Calculated properties

Nb2W5 [R-3m], (0001) surface, 19.3 Å film
functional: r2SCAN meta-GGA
density of states within about 0.2 eV of the Fermi level: 0.616 states/eV per atom

TaVO5 [Pmc21], neutral O vacancy (site 2 of 5), 28-atom cell
functional: r2SCAN meta-GGA
mean outward shift of the defect site's first shell of neighbours: 0.103 Å
largest shift of a host atom: 0.518 Å

Mn₃Rh, slab cut parallel to the (111) plane, about 8 Å thick, with Fe for the outermost Mn
functional: DFT (PBEsol)
remark: doubtful
density of states within about 0.2 eV of the Fermi level: 1.262 states/eV per atom
spin polarisation near the Fermi level: -17.71 %
largest spin moment on one atom: 2.108 μB

monoclinic ordered In₀.₄Al₀.₆P [No. 8], neutral vacant Al site (Va_Al) (site 2 of 3), 30-atom cell
functional: DFT (PBEsol)
remark: doubtful: the moment doesn't fit the electron count, so bands are partly filled on this k-mesh
net spin moment of the cell: 1.375 μB
largest spin moment on one atom: 0.184 μB

trigonal AlB₂ [No. 164], Nb at the Al position (Nb_Al), 1 in 18
functional: DFT (PBEsol)
substitution energy: -1.8 eV

trigonal ScPbIO₆(112̄0) slab [No. 149], 5.4 Å film
functional: mBEEF
electron affinity: 4.9 eV

monoclinic SnSi₂N₄ [No. 9], neutral interstitial Li (Liᵢ), 28-atom cell
functional: DFT-LDA
calculated widest gap near the Fermi level: 1.480 eV
calculated gap between filled and empty levels: 0.000 eV

rhombohedral Cu₄Al₃ [No. 160], Zn at the Al position (Zn_Al) (site 3 of 3), 16.7% Zn
functional: rMGGAC
density of states within about 0.4 eV of the Fermi level: 0.264 states/eV per atom

triclinic Gd₂Co₂BC₃ [No. 1]
functional: DFT (PBEsol)
density: 8.124 g/cm³
mean distance to the nearest neighbour: 1.845 Å
lattice constant a: 3.660 Å
lattice constant b: 3.736 Å
lattice constant c: 7.282 Å
mean distance from C to its nearest neighbour: 1.425 Å

monoclinic Sn₂Bi₃InSe₈ [No. 12]
functional: SevenNet-0 (machine-learned potential)
bulk modulus: 20 GPa

CaZn2Sb2 [Amm2]
functional: r2SCAN+SOC
density of states within about 0.4 eV of the Fermi level: 0.095 states/eV per atom

rhombohedral La₆RhCo [No. 148]
functional: SevenNet-0 (machine-learned potential)
bulk modulus: 34 GPa

tetragonal MgHgZn₂Te₄ [No. 82], Ga at the Zn position (Ga_Zn) (site 1 of 2), 1 in 8
functional: r2SCAN+rVV10
remark: doubtful
net spin moment of the cell: 0.209 μB
largest spin moment on one atom: 0.037 μB

rhombohedral NiZrF₆ [No. 148], neutral vacant Ni site (Va_Ni), 32-atom cell
functional: PBEsol+SOC
largest orbital moment on one atom, in size: 0.219 μB

tetragonal Zr₂TiGa₂ [No. 127]
functional: DFT (PBEsol)
volume: 18 Å³/atom

Zr₂PtSi₂Ge, slab cut parallel to the (100) plane, about 8 Å thick (on the ordered crystal's own axes)
functional: DFT (PBEsol)
density of states within about 0.2 eV of the Fermi level: 0.562 states/eV per atom